Crystal	Symmetry	Functional	Colour CIELAB (L*)	Colour CIELAB (a*)	Colour CIELAB (b*)	Colour CIELAB (C*)
Mn₂NiGa martensite	I4̄m2, #119	DFT-r2SCAN	76	3	-2	3
WGe₂	Pnma, #62	DFT-r2SCAN	74	-1	-2	2
Sc₅P₄O	I4, #79	DFT-r2SCAN	67	0.00	-1	1
Y₂Co₂Te	P6₃/mmc, #194	DFT-r2SCAN	72	-1	3	3
LaPtSb	P3m1, #156	r2SCAN+rVV10	70	-2	-3	4
ordered AgGa₁.₅Al₁.₅	C2/m, #12	DFT-r2SCAN	92	1	-1	1
LiTh₂Ir₄Si₃	P4̄m2, #115	DFT-r2SCAN	74	0.00	-1	1
CaLaNi₂Sb₂	P6₃/mmc, #194	DFT-r2SCAN	69	5	11	13
HfNiIrAl	F4̄3m, #216	DFT-r2SCAN	69	2	3	4
SrMg₂Cu	Cmcm, #63	DFT-r2SCAN	84	-5	-8	9
Ba₃Ag₃Zn₈	Immm, #71	DFT-r2SCAN	78	3	0.00	3
Y₃Ir₃Ga	Cmcm, #63	DFT-r2SCAN	76	3	6	7
SrRu₂Zn₂B	P4/mmm, #123	DFT-r2SCAN	68	-1	-5	6
Rh₂Al₅	P6₃/mmc, #194	DFT-r2SCAN	76	3	-1	3
Ba₂ZnGa₃	Cm, #8	DFT-r2SCAN	79	1	-3	3
LaNi₂GaSn	P4/nmm, #129	DFT-r2SCAN	73	7	3	7
MgSc6S8	Fm-3m	DFT-r2SCAN	33	46	-13	48
Rh₂TaSn	I4/mmm, #139	DFT-r2SCAN	76	0.00	-1	1
Pr₃InO	Pm3̄m, #221	DFT-r2SCAN	82	-2	3	3
Sr2ScIr4Sn3	P-4m2	DFT-r2SCAN	72	5	-2	6
Tb₃Cu₄Sn₄	Immm, #71	DFT-r2SCAN	75	-1	-2	2
TaPdPt₃	C2/c, #15	DFT-r2SCAN	78	1	0.00	1
ZrIrP	P21/m	DFT-r2SCAN	77	-1	2	2
LaAu2GaAl4	P4/nmm	DFT-r2SCAN	75	0.00	-2	2
PuNi₄Cd	F4̄3m, #216	DFT-r2SCAN	80	1	6	6
ordered Nb₃In₀.₇₅Al₀.₂₅	Pmmm, #47	DFT-r2SCAN	80	3	1	3
Mg₃Au₃Ga₈	Immm, #71	DFT-r2SCAN	87	0.00	-1	1
Mg₂AlSn	I4/mmm, #139	DFT-r2SCAN	90	2	0.00	2
Fe₇Ge	I4/mmm, #139	DFT-r2SCAN	81	0.00	3	3
Ba5LaO6	C2/m	DFT-r2SCAN	26	-5	-15	15
Mg₃In₄Ga	C2/m, #12	DFT-r2SCAN	93	0.00	-2	2
Na₆AgCl₈	Fm3̄m, #225	DFT-r2SCAN	31	15	4	16